DFT results

Crystal; Case; Functional; Remark; Result
amorphous As2Se3; one HF molecule; r2SCAN+rVV10; "not checked against measurements; a learned potential made the glass"; "incorporation energy at the lowest-energy site (relative to the isolated gas species, negative if bound, median of 5 supercells) -0.53 eV; dissolution energy at the most favorable site including zero-point energy (referenced to the free gas, negative for binding, median across 5 cells) -0.49 eV"
amorphous SiOₓ with x = 1.5 (modelled as Si44O66); one HF molecule; r2SCAN on r2SCAN+rVV10 geometries; "not checked against measurements; the glass is a bond-switching model"; incorporation energy at the lowest-energy site (relative to the isolated gas species, negative if bound, median of 5 supercells) -0.45 eV